Task: estimate the GGA-PBEsol result for the Pd6CuAs(1 0 0) surface [I4/mmm, no. 139] (4.0 Å film) (remark: doubtful).
Answer: electronic DOS in a window of about ±0.2 eV centered on the Fermi energy 0.947 states/eV per atom

Task: estimate the r²SCAN result for ScHfAg4 [P4/mmm, no. 123].
Answer: electronic DOS in a window of about ±0.2 eV centered on the Fermi energy 0.438 states/eV per atom

Q: What does SOGGA give for the YPd2Si(11-20) surface [P63/mmc, no. 194] (10.6 Å film)?
A: The electronic DOS in a window of about ±0.2 eV centered on the Fermi energy is 0.581 states/eV per atom.

Q: What does HSE give for the Mg6Ga2N(1 1 1) surface [Fm-3m, no. 225] (14.9 Å film)?
A: The electronic DOS in a window of about ±0.2 eV centered on the Fermi energy is 0.378 states/eV per atom.

Task: estimate the HSE result for the (001) surface of Sc2SbSe [Pnma] (13.4 Å film).
Answer: electronic DOS in a window of about ±0.2 eV centered on the Fermi energy 0.721 states/eV per atom

Q: What does DFT-LDA give for Y4ScAs5 [I4/m, no. 87]?
A: The electronic DOS in a window of about ±0.2 eV centered on the Fermi energy is 0.123 states/eV per atom.

Task: estimate the r²SCAN result for MgLaSn [P4/nmm, no. 129].
Answer: electronic DOS in a window of about ±0.2 eV centered on the Fermi energy 0.859 states/eV per atom

Task: estimate the r2SCAN+D3(BJ) result for the ordered Zr0.5Ti0.5B2(11-20) surface [P6/mmm, no. 191] (6.2 Å film).
Answer: electronic DOS in a window of about ±0.2 eV centered on the Fermi energy 0.391 states/eV per atom

Task: estimate the r2SCAN+SOC result for Zr2PtGe2 [P4/mbm, no. 127].
Answer: electronic DOS in a window of about ±0.2 eV centered on the Fermi energy 0.470 states/eV per atom

Q: What does GGA-PBEsol give for the IrNiCu4(1 0 1) surface [P4/mmm, no. 123] (10.1 Å film)?
A: The electronic DOS in a window of about ±0.2 eV centered on the Fermi energy is 0.897 states/eV per atom.

Q: What does optPBE-vdW give for the ordered Sn0.5Ge0.5(0 0 1) surface [Pmma, no. 51] (12.3 Å film, hydrogen-capped)?
A: The electronic DOS in a window of about ±0.2 eV centered on the Fermi energy is 0.054 states/eV per atom.

Q: What does DFT-LDA give for the U2Co2In(1 0 0) surface [P4/mbm, no. 127] (3.7 Å film)?
A: The electronic DOS in a window of about ±0.2 eV centered on the Fermi energy is 2.233 states/eV per atom.